Simulation summary

Sc on Al's site next to Zr on Al's site in wurtzite AlN in P63mc (charge -1, spin 1, about Cs symmetry, nucleus: Al with 4 N at 1.83 to 1.90 Å, 3.24 Å from the atom with the most spin, mean of 2 alike) was studied in HSE06 (remark: the isotropic part lacks core polarization), where its isotropic component of the aluminum-27 hyperfine interaction equals 11.7 MHz and its ²⁷Al dipolar hyperfine coupling b (A_∥ = a_iso + 2b) equals 0.75 MHz.
A nearest-neighbor Mg(Al)–N(O) pair in alpha-alumina (charge +3, spin 1/2, about C1 symmetry, nucleus: Al with 6 O at 1.84 to 1.97 Å, 2.73 Å from the atom with the most spin) was studied in r2SCAN on HSE06 geometries (remark: the isotropic part lacks core polarization), where its isotropic component of the aluminum-27 hyperfine interaction equals 19.0 MHz and its ²⁷Al dipolar hyperfine coupling b (A_∥ = a_iso + 2b) equals 2.43 MHz.
A nearest-neighbor Al(Ga)–Ti(Ga) pair in beta-gallium oxide (charge 0, spin 1/2, on the Ga site with 6 O at a mean 2.00 Å and the Ga site with 6 O at a mean 2.00 Å, about C1 symmetry, nucleus: Al with 6 O at 1.87 to 2.00 Å, part of the defect, 3.04 Å from the atom with the most spin) was studied in DD-PBE0 on HSE06 geometries (remark: rough, as it's sensitive to the k-mesh; the isotropic part lacks core polarization), where its isotropic component of the aluminum-27 hyperfine interaction equals 23.2 MHz and its ²⁷Al dipolar hyperfine coupling b (A_∥ = a_iso + 2b) equals 1.04 MHz.
A nearest-neighbor Al(Hf)–Ti(Hf) pair in HZO in Pc (polar orthorhombic phase, Hf and Zr in alternate (001) planes, charge 0, spin 1/2, about C1 symmetry, nucleus: Al with 6 O at 1.87 to 2.02 Å, part of the defect, 1.87 Å from the atom with the most spin) was studied in PBEsol on HSE06 geometries (remark: a lower, rearranged state exists; the isotropic part lacks core polarization), where its isotropic component of the aluminum-27 hyperfine interaction equals -25.7 MHz and its ²⁷Al dipolar hyperfine coupling b (A_∥ = a_iso + 2b) equals 1.07 MHz.
Within DD-PBE0 on HSE06 geometries, Al on Hf's site next to Sc on Hf's site in HfO2 in Pca21 (charge -1, spin 1/2, about C1 symmetry, nucleus: Al with 6 O at 1.91 to 2.03 Å, part of the defect, 1.91 Å from the atom with the most spin) (remark: this charge is never the stable one; the electron may be partly the host's own; the isotropic part lacks core polarization) is found to have an isotropic component of the aluminum-27 hyperfine interaction of -29.3 MHz and a ²⁷Al dipolar hyperfine coupling b (A_∥ = a_iso + 2b) of 1.05 MHz.
Within PBEsol on HSE06 geometries, a nearest-neighbor Al(Si)–C(Si) pair in 4H-silicon carbide in P6₃mc (4H polytype, charge 0, spin 1/2, on the quasi-cubic site of Si and the quasi-cubic site of Si, about C1 symmetry, nucleus: Al with 4 C at 1.95 to 2.16 Å, part of the defect, 2.16 Å from the atom with the most spin) (remark: the isotropic part lacks core polarization) is found to have an isotropic component of the aluminum-27 hyperfine interaction of -13.2 MHz and a ²⁷Al dipolar hyperfine coupling b (A_∥ = a_iso + 2b) of 7.00 MHz.